tetragonal Ba2SnPbO6 [I4/m, #87], (100) slab, 8.9 Å thick film | SevenNet-l3i5 (machine-learned potential) | surface energy γ 0.83 J/m2
tetragonal LaRhSi3 [I4mm, #107], (100) slab, 8.5 Å thick film | DFT-PBE (remark: doubtful: it includes the strain energy of another functional's geometry) | surface energy γ 1.13 J/m2
hexagonal KHgAs [P63/mmc, #194], (11-20) slab, 9.0 Å thick film | PET-MAD-S 1.6 (machine-learned potential) | surface energy γ 0.36 J/m2
cubic aluminium nitride [Fm-3m, #225], (001) slab, 4.0 Å thick film | PET-OMat-S (machine-learned potential) | surface energy γ 1.27 J/m2